DFT results

With r2SCAN ΔSCF on r2SCAN+rVV10 geometries, we obtain for a C atom (bonded to 3 H and C; one of 6 alike) of intact adsorbed W(NtBu)2(NMe2)2 on bare Ir(111) slab (surface concentration Γ = 0.63 nm⁻²) (remark: not checked against measurements; a charge-transfer final state, so the main line may lie higher) a core-level C 1s binding-energy shift (relative to C bonded to 3 H and C in gaseous W(NtBu)2(NMe2)2, after adding the adsorbate-free surface's work function) of 0.54 eV and a final-state (screening) part of the C 1s shift (relative to C bonded to 3 H and C in gaseous W(NtBu)2(NMe2)2, after adding the adsorbate-free surface's work function) of -1.21 eV. With r2SCAN on r2SCAN+rVV10 geometries, we obtain for a surface O atom (bonded to H and 2 Zn; donating an H bond to O; 0.2 Å above the adsorbate-free surface's top heavy atom) beside reacted iPrOH (split into C3H7O (on Zn) and H (on O)) on hydroxyl-terminated wurtzite ZnO(0001) with bridging OH at a surface density of 5.6 nm⁻² (surface concentration Γ = 0.92 nm⁻²) (remark: the slab has an unscreened polarization field; other products may be lower) a ground-state Bader charge of O of -1.30 e and a Bader charge on core-ionised O, counting the hole's positive charge of -0.83 e. With r2SCAN-D4/SMD//B3LYP-D4, we obtain for the combined attack of HF and H3O⁺ in water that cleaves the Zr–N bond of the oxidized zirconium nitride surface model ZrF3-NHZr(OH)3 (microsolvated by 3 additional H2O, c(preassociated etchant) = 1 mol/L, entering ligand first adds to the metal center) (remark: this method missed its lab check; the metal has fewer neighbors than in many solids, so may react far more easily than its film; the metal may hold too few waters; ωB97M-V's barriers on metals are below measured ones; forms with a further bridge, which can be much lower, were left out) a Gibbs free energy barrier at 25 °C (largest rise from the reactants or any preceding minimum) of 46.2 kJ mol⁻¹ and a per-bond log10 TST rate (rate in s⁻¹) for 1 M preassociated etchant at T = 25 °C of 4.7. With r2SCAN+rVV10 on rescaled rev-vdW-DF2 geometries, we obtain for diffusion of subsurface O toward the Si-terminated TaSi2(10-12) surface (10 O* per cell, areal density 9.8 nm⁻², weakest-binding O emerging from its minimum-energy site ≤ 2.15 Å deep to its minimum-energy surface site, other O* staying adsorbed) (remark: not checked against measurements; a whole plane shifted sideways, so it may depend on the slab's size) an overall barrier height excluding zero-point energy of 2.64 eV. With LAK on r2SCAN geometries, we obtain for an O atom (bonded to 4 In; 3.20 Å from the defect) at interstitial H (charge -1; as a hydroxyl; nearest metals In at 2.5 Å, In at 2.6 Å, In at 2.6 Å, In at 2.7 Å and In at 3.0 Å) in amorphous In2O3 (remark: such values missed their lab check; a learned potential made the glass; it may ionize in a larger cell; metals trap two of the electrons, and in HSE06 such forms are almost never as stable as charge +1; includes a lasting rearrangement of the glass) a ¹⁷O quadrupole coupling C_Q (eQV_zz/h) of 1.28 MHz. With HSE06, we obtain for an O-vacancy defect near the HfO2(100) (orthorhombic)/SiO2 (amorphous) interface (site with 1 Hf and 1 Si neighbors in amorphous SiO2, 0.6 Å away from interface 1) (remark: one site in one model) a net spin magnetic moment in charge state +2 of 0.00 μ_B and a shortest Si-Hf distance across the vacancy in charge state +2 of 5.69 Å. Calculations on the F-43m CdTe host with iodine incorporated at 1.56% of the tellurium lattice positions (2.3×10²⁰ cm⁻³) (regular array of uncharged dopant atoms, r2SCAN+rVV10-optimized cell of the undoped host, spin-orbit effects omitted) with TASK on r2SCAN geometries (remark: not checked against measurements) yield a Fermi energy referenced to the CBM (RBA, dopant-free host, same electron density) of 0.662 eV and a rigid-band density of states at the Fermi level of the undoped host at the same electron concentration of 7.6e+20 per eV per cm³. Calculations on a free-standing (001) film of 6 cation layers cut from monoclinic (P21/c) ZrO2 (2×1 cell, bare, doped with 2 Gd for Zr and 1 O vacancy per 54 Å² cell, dopants in the middle layers) with r2SCAN+rVV10 (remark: not checked against measurements; includes the doped film's leaving its phase) yield an average change in bond vectors upon doping, cation layer 1 counted inward from the surface, mean over both sides of 0.21 Å, an average change in bond vectors upon doping, cation layer 2 counted inward from the surface, mean over both sides of 0.38 Å and an average change in bond vectors upon doping, cation layer 3 counted inward from the surface, mean over both sides of 0.66 Å. With r2SCAN + harmonic transition-state theory, we obtain for a Ge dangling bond (backed by two Si and one Ge) near the interface of SiO2 on relaxed Si0.5Ge0.5(001) (0.5 Å into the Si0.5Ge0.5 from interface 2, total charge +1, reaction: Ge-H + H in a bond of the channel → bare Ge + H2) (remark: one path at one site in one model; only H's modes are counted; no tunnelling; the same calculation in HSE06 missed its lab check) a H/D KIE for the reverse step at 125 °C of 2.6 and a H/D KIE for the reverse step at 400 °C of 2.2. With HSE06, we obtain for Sr at the Al position in InAlP2 (space group P-4m2) (remark: not checked against measurements) a ZPL of the conduction-band-to-defect transition (initial charge state 0) of 1.92 eV, a dFC (electron capture, initial charge state 0) of 0.29 eV, a mean energy of the phonons coupled to electron capture by a center of charge 0 of 28 meV, a classical energy barrier to non-radiative electron capture by the defect in charge state 0 of 2.31 eV, a luminescence peak if a centre of charge 0 captures an electron radiatively of 1.63 eV and an emission FWHM at room temperature for electron capture in charge state 0 of 0.30 eV. Calculations on the reaction H2O2 + Si(OH)3(Si(GeH3)(SiH3)2) → H2O + Si(OH)3(OSi(GeH3)(SiH3)2) in aqueous solution (undissociated solutes at 1 mol L⁻¹ in pure water, no explicit solvent molecules) with PBE0-D3(BJ)/SMD//B3LYP-D4 (remark: checked against only a few measurements) yield a Gibbs free energy change for the reaction at 25 °C of -487.5 kJ mol⁻¹. With r2SCAN, we obtain for the La-Ti pair (La_Zr–Ti_Hf) in HfZrO4 (space group Pc) (chemically ordered alloy, most stable configuration at every charge state) (remark: not checked against measurements) a relaxation volume for q = -2, EF at the VBM of 13.1 Å^3 and a relaxation volume in charge state -2 with the Fermi level at the conduction band minimum of 8.9 Å^3. Calculations on NH3(ads) → NH2(ads) + H(ads) on Ru(0001) at a CO precoverage of 9.8 nm⁻² (slab cell with a surface area of 1.02 nm²) with RPBE//rev-vdW-DF2 (remark: not checked against measurements) yield a ΔEr (each adsorbed species calculated separately) of 0.60 eV. Calculations on Sc substituting for one Si atom at a depth of 1.4 Å in Si-terminated RhSi(011) (MnP structure) (lattice parameters b < a < c) with rev-vdW-DF2 yield a Sc height above the topmost atoms of the clean surface of -1.53 Å, a distance of Sc from the ideal lattice position of 0.53 Å, a d_min(Sc–Rh) of 2.53 Å, a d_min(Sc–Si) of 2.75 Å, a net charge on scandium (Bader partitioning) of 1.42 e and a largest atomic displacement in the host lattice of 0.54 Å. With HSE06, we obtain for the Ge-S pair (Ge_Si–S_O) in α-quartz SiO2 (charge +1, spin 1/2, about C1 symmetry, nucleus: O with 2 Si at 1.58 to 1.63 Å, 3.0 Å from the atom with the most spin) an integrated p spin density inside the atomic PAW sphere of 0.026 electrons. Calculations on the RuCl4* → RuCl3* + Cl* step on Al-terminated RuAl(100) at a CH3 precoverage of 6.5 nm⁻² (slab cell with a surface area of 1.07 nm²) with rev-vdW-DF2 (remark: the layer rearranges into a higher form than its reference, and a lower one may exist) yield a Ru-Cl separation at the saddle point for the dissociating bond of 3.18 Å, a magnitude of the imaginary vibrational wavenumber at the saddle point, slab kept rigid of 77 1/cm, a net Bader charge of the adsorbate at the transition state of -2.64 e and a ΔE_ZPE‡ for the forward reaction of -0.02 eV. Calculations on the reaction Ti-O + NH3 → Ti-NH2 + H-O of one molecule with one Ti-O bond in amorphous SrTiO3 (mean over 3 typical bonds) with rev-vdW-DF2 on r2SCAN+rVV10 geometries (remark: the same calculation in r2SCAN+rVV10 missed its lab check on reaction energies; a learned potential made the glass; the search is unsure in glasses with a metal; at some sites the attacked bond doesn't fully break) yield a ΔrE relative to the infinitely separated molecule and glass, negative if exoergic of 1.44 eV. With LAK on r2SCAN+rVV10 geometries, we obtain for 2H-MoSe2 (space group P63/mmc) doped with 2.0×10²¹ cm⁻³ iodine occupying 6.25% of the selenium sites (ordered uncharged dopants in a bulk layered crystal, r2SCAN+rVV10-optimized lattice of the undoped material, spin-orbit effects ignored) (remark: not checked against measurements; its carriers are neither clearly free nor bound; the conduction band edge is ill-defined) a shift on doping of the fourth-lowest level into which the conduction band edge splits (majority spin) of 0.178 eV and a spectral weight of the fourth-lowest level into which the conduction band edge splits (majority spin) of 10 %. With TASK, we obtain for O interstitial near the interface between Al2O3 and Ga-terminated GaAs(001) (0.5 Å into the GaAs from interface 2, the lower cation-terminated (001) face of GaAs against Al2O3, bonded to 1 As + 1 Ga at charge 0, bonded to 1 Al + 2 Ga at charge -2) (remark: one site in one model; its depth differs with its charge; the same calculation in HSE06 missed its lab check) an energy of the 0/-2 transition level relative to the valence-band edge of GaAs of 1.02 eV. With r2SCAN+rVV10, we obtain for the etch step (*N)2(*NH)Si(NH2) + HF(g) + H2O(g) → (*N)2(*NH)SiF + H2O(g) + NH3(g) (HF replacing NH2, with H2O as the proton's relay) on a-Si3N4 (NH2 areal density = 4.3 nm⁻², NH areal density = 4.3 nm⁻²) (at the Si atom initially coordinated to four N atoms at 1.71, 1.71, 1.81 and 1.85 Å, breaking the 1.71 Å bond, 1.16 nm² supercell) (remark: one patch of a glass that a learned potential made; one site of one small amorphous model; the surface is metastable, as it has a lower form) an E_coads(with ZPE) − E_coads(without ZPE) for both molecules before reaction of 0.19 eV. With r2SCAN+rVV10, we obtain for a slab model of the orthorhombic Pca21 HfO2 (100) surface (free-standing, 6 cation layers) (polar axis ∥ c, uncapped, 1×2 cell, Hf-site Sm doping in the surface cation plane, 2 Sm and 1 O vacancy per 51 Å²) (remark: not checked against measurements; the doped film is only metastable) a mean doping-induced bond-vector change in cation layer 1 from the dopant-side face of 0.85 Å, a mean doping-induced bond-vector change in cation layer 2 from the dopant-side face of 0.35 Å, a mean doping-induced bond-vector change in cation layer 3 from the dopant-side face of 0.14 Å, a mean doping-induced bond-vector change in cation layer 4 from the dopant-side face of 0.03 Å, a mean doping-induced bond-vector change in cation layer 5 from the dopant-side face of 0.02 Å and a mean doping-induced bond-vector change in cation layer 6 from the dopant-side face of 0.01 Å. Calculations on an F atom (in F5W; bonded to W; F-W 1.86 Å) of reacted WF6 (split into F5W (on Ga and O) and F (on Ga)) on clean β-Ga2O3(010) surface (surface concentration Γ = 0.73 nm⁻²) with r2SCAN+rVV10 (remark: the surface is metastable, as it has a lower form; other products may be lower) yield a vertical distance above the highest heavy atom of the adsorbate-free surface of 2.7 Å. Calculations on a surface Hf atom (bonded to 6 O, and to N of the adsorbate; 1.5 Å below the adsorbate-free surface's top heavy atom) beside the adsorbed product of the step O-H* + SiH2(NEt2)2 → O-SiH2(NEt2)* + HNEt2 on hydroxylated (-111) face of monoclinic-phase HfO2 bearing 2.3 terminal and 2.3 bridging OH groups per square nanometer (surface concentration Γ = 0.76 nm⁻²) with r2SCAN ΔSCF on r2SCAN+rVV10 geometries (remark: its lab check passed, but had no case like this; its calibration, in a metal, may not carry over; the product may have lower forms; less sure for a transition metal in a compound) yield a Hf 4f7/2 core-level binding energy (CLBE, from the surface's pre-adsorption vacuum level, aligned to one measured peak) of 21.52 eV. Calculations on the ligand transfer F* + Ga(CH3)3 → CH3* + GaF(CH3)2, which hands CH3 to a top Hf atom (originally bonded to 6 F) on amorphous HfF4 (a-HfF4) (1.39 nm² slab cell) with transition-state theory on rev-vdW-DF2//r2SCAN+rVV10 (remark: r2SCAN+rVV10 missed its lab check on barriers; a higher saddle may lie on the way; one site of one small amorphous model; the products lie above the transition state) yield a log10 r (r in s⁻¹ per free site) from the gas phase at 1 Torr, 250 °C of 4.3 and a log10 r (r in s⁻¹ per free site) from the gas phase at 1 Torr, 350 °C of 3.4.